Simulation summary

lanthanum aluminum silicide (LaAl2Si2) (space group No. 164) by MS1 → density of states within about 0.4 eV of the Fermi level 0.326 states/eV per atom
intermetallic MoNi7 (space group No. 187), neutral V_Ni defect (site 1 of 3), 24-atom cell, Mo-rich growth conditions by optB86b-vdW (remark: doubtful: it includes the strain energy of another functional's geometry) → defect formation energy 1.42 eV
scandium hafnium carbide (ScHf5C6), (010) thin film, approximately 10 Å thick, {110} in cubic notation, with zirconium replacing the outermost hafnium by r2SCAN → work function 3.40 eV
lanthanum iron aluminum oxide (La2FeAlO6) (space group No. 87), (100) slab, 8.1 Å thin film by WC (remark: not the ground state) → ionization potential 4.74 eV